- AlInSeS2 [Cc, no. 9], wavelength: 193, thickness: 2000, diameter: 80, bias: 5, gap: HSE06, bands: semilocal: HSE06, with r2SCAN's spin-orbit correction calculated band gap in the photodiode 2.72 eV
- Hg3MgSe4 [P-43m, no. 215]: r2SCAN+rVV10 shear modulus 13 GPa, Young's modulus 37 GPa
- Co2NiGe2 [Pmma], (101) surface: DFT (r2SCAN) surface energy 1.83 J/m2
- In5KS8 [C2/m, no. 12]: r2SCAN+rVV10 with the gap of HSE06, with independent particles highest principal long-wave refractive index 2.54, energy of the single oscillator that stands for its dispersion 5.5 eV
- Sr2SbBr [R-3m, no. 166]: hybrid DFT (HSE06) calculated least direct gap 1.61 eV
- TlCaSr [Pnma, no. 62], (201) face: DFT (r2SCAN) work function 2.74 eV
- Mn6Fe7 [C2/m]: DFT (r2SCAN) shear modulus 76 GPa, Young's modulus 184 GPa
- BiSb3Se6 [P21/m, no. 11]: r2SCAN+rVV10 volume 27.9 Å³/atom
- Ag2SO4 [Fd-3m, no. 227]: DFT (r2SCAN) largest acousto-optic figure of merit for longitudinal sound 1.58 10⁻¹⁵ s³/kg, largest Brillouin figure n⁷p²/ρv 20.3 10⁻⁹ m² s/kg, change of the mean refractive index with pressure 2.65 10⁻³ per GPa, largest stress-optic coefficient 16.56 per TPa
- RhAsS [P213, no. 198]: r2SCAN+rVV10 density 7.18 g/cm³, energy above competing phases 7 meV/atom, cohesive energy 4.75 eV/atom [experiment: RhAsS (pyrite-type derivative): density 7.22 g/cm³ (298 K, X-ray density)]
- Pm2O3 [Ia-3]: hybrid DFT (HSE06) (remark: 4f levels left out) calculated band gap 5.22 eV
- Nd3Ni2Ge2 [Pbcm], gap: HSE06: Meep, on r2SCAN mask's difference in best focus between two pitches 9.2 nm, contrast of the mask's dense lines 92.8 %
- Al2SiSe [I-42d, no. 122], gap: own, wavelength: 589, thickness: 500: DFT (r2SCAN) calculated height of the onset of absorption above the band gap 0.69 eV, calculated Kane energy of the transition across the least direct gap 0.07 eV, refractive index at 589 nm 3.28, birefringence at 589 nm 0.088
- Sn2Ca3O7 [Cmc21, no. 36], (100) face: r2SCAN+rVV10 surface energy 1.12 J/m2
- CdMg3Se4 [P-43m, no. 215]: DFT (r2SCAN) lattice thermal conductivity in its best direction at 300 K by the Boltzmann equation in r2SCAN 9.35 W/(m K)
- antiperovskite TlTi3N: DFT (r2SCAN) largest atomic moment 0.48 μB, magnetisation 0.00 T, size of the spin polarisation at Fermi level 0.00 %, lead of parallel spins over the best other order -14 meV per magnetic atom